Calculations on BaLaFe2O6 (Fm-3m) with DFT-PBEsol yield a density of states within about 0.2 eV of the Fermi energy of 0.338 states/eV per atom, a spin polarisation near the Fermi level of -45.90 % and a largest local spin magnetic moment μ_spin of 2.751 μB.

With WC, we obtain for ThHg2 (P63/mmc) ((10-10)-plane biaxial strain: -2.4%) a density of states within about 0.2 eV of the Fermi energy of 0.536 states/eV per atom.

Calculations on ZrMn2 (Fd-3m) (on the lattice of ZrV2) with DFT-PBE yield a density of states within about 0.2 eV of the Fermi energy of 1.135 states/eV per atom, a spin polarisation near the Fermi level of 56.19 % and a largest local spin magnetic moment μ_spin of 1.434 μB.

With DFT-PBEsol, we obtain for β-NiMn a density of states within about 0.2 eV of the Fermi energy of 0.764 states/eV per atom, a ⟨vF⟩ of 3.536 10⁵ m/s, a spin polarisation near the Fermi level of -64.16 %, a largest local spin magnetic moment μ_spin of 3.428 μB, a polarization-averaged intraband plasma energy of 5.586 eV and a ρ0λ averaged over transport directions of 7.696 10⁻¹⁶ Ω m².